Within TASK, interstitial H near the interface of amorphous Al2O3 on amorphous InGaZnO4 (4.5 Å into the amorphous InGaZnO4 from interface 1, bonded to 1 O at charge +1, bonded to 1 Ga at charge -1) (remark: one site in one model; a metastable level in HSE06; the H stays a proton, with its electrons on the stack's own atoms; the same calculation in HSE06 missed its lab check) is found to have a transition level above valence band of amorphous InGaZnO4 (0/-1) of 1.29 eV.

Within r2SCAN, hydrogen interstitial close to the amorphous SiO$_2$/amorphous InGaZnO$_4$ interface (6.0 Å inside a-InGaZnO$_4$ from interface 2, coordinated by 1 O (q = +1) or by 1 In and 1 Zn (q = -1)) (remark: one site in one model; one charge is only metastable; not converged with the cell's size; the same calculation in HSE06 missed its lab check) is found to have a transition level above valence band of amorphous InGaZnO4 (+1/-1) of 2.69 eV.

an O vacancy with added H near the interface of amorphous HfO2 on amorphous InGaZnO4 (1.0 Å into the amorphous InGaZnO4 from interface 1) was studied in HSE06 (remark: one site in one model; one charge is only metastable; the passivant doesn't stay bonded at the defect; includes a wider rearrangement of the stack; this method missed its lab check), where its transition level above valence band of amorphous InGaZnO4 (+3/+2) equals 4.36 eV.